Computed values

| compound | system | method | remark | log10 of the ratio of the uptake rate on Cu(111) to that on SiO2 at 150 °C |
|---|---|---|---|---|
| bare Cu(111) vs. a-SiO2 (4.1 OH/nm²) | initial uptake of (cyclopentadienyl)tris(dimethylamido)hafnium after the inhibitor acetic acid (100 Pa; a full layer wherever it stays), precursor partial pressure 10 Pa | transition-state theory on rev-vdW-DF2//r2SCAN+rVV10 (no better than guessing on published processes) | this method missed its lab check on sticking probabilities; first steps on ideal surfaces, not a film's selectivity; one patch of a glass that a learned potential made; the slab has a lower form; this approach missed its lab check on selectivity; uptake on Cu(111) is rough; uptake on SiO2 may be too low | -16.8 |